Calculated properties

CaBiO<sub>3</sub> (R3) was studied in r²SCAN, where its shear modulus equals 47.5 GPa, its Young's modulus equals 124 GPa, its Poisson ratio equals 0.30, its density equals 6.64 g/cm³, its hydrostatic bulk modulus equals 99.4 GPa and its universal anisotropy index equals 0.21.
Within r2SCAN+rVV10, C26H24Br2CoN4O8 (P-1) is found to have a Curie Weiss temperature of -0.071 K.